Computed values

Crystal & Case & Theory & Remark & Ge 3d5/2 BE (vs. E$_{vac}$ of the adsorbate-free surface, one-point calibration to experiment) [eV] & Ge 3d5/2 relative binding energy (substrate line set to zero) [eV] \\
\hline
pristine p(2×2)-reconstructed Ge(100) with buckled dimers & surface Ge atom (bonded to 3 Ge, and to N of the adsorbate; 0.6 Å below the adsorbate-free surface's top heavy atom) beside the adsorbed product of the step Hf(NMe2)3* → Hf(NMe2)2* + NMe2* (earlier: Hf(NMe2)4 dissociates at its bond to NMe2), coverage 0.78 per nm² & PBEsol ΔSCF on r²SCAN+rVV10 geometries & its lab check passed, but had no case like this; a 3p hole stands in for the 3d one; the product may have lower forms & 34.27 & 0.45 \\